Computed values

formula; case; functional; remark; transition level above valence band of amorphous Hf0.5Zr0.5O2 (+2/0) [eV]
interstitial O near the a-Hf0.5Zr0.5O2/a-SiO2 interface; 5.8 Å into the amorphous Hf0.5Zr0.5O2 from interface 2, bonded to 2 O at charge +2, bonded to 1 Hf + 2 Zr at charge -2; r2SCAN; "one site in one model; the glass itself may hold the carrier; its depth differs with its charge; the same calculation in HSE06 missed its lab check"; 0.43